We ran DFT (r2SCAN) on an O atom (bonded to 1 In, 1 Ga and 1 Zn; 2.48 Å from the defect) at an O vacancy holding one H (charge -1; as H on metal; the missing O was bonded to 1 In, 1 Ga and 2 Zn; nearest metals Ga at 1.9 Å, Zn at 2.0 Å, In at 2.2 Å, Zn at 2.7 Å and Ga at 3.5 Å) in a-InGaZnO4 at a low density of 5.53 g/cm³ (remark: such values missed their lab check; a learned potential made the glass; it may ionize in a larger cell; metals trap two of the electrons, and in HSE06 such forms are almost never as stable as charge +1) and found that its quadrupole coupling C_Q of ¹⁷O is -3.96 MHz and its field-gradient asymmetry η is 0.83.